DFT results

Ni4Rh3B4 (space group Immm) by r²SCAN => formation energy -0.24 eV/atom